DFT results

crystal, symmetry, case, method, result
Zn3RhSc2, "R-3m, No. 166", -, GGA-PBEsol, bulk resistivity at room temperature 48.3 μΩ·cm
Al2Ga3N4P, "R3m, No. 160", "biaxial ε_∥ = -1%, (10-10) plane", PET-OMAD-S (machine-learned potential), energy relative to the unstrained structure 2.232 meV/atom; mean in-plane normal stress in the tension-positive convention -2.911 GPa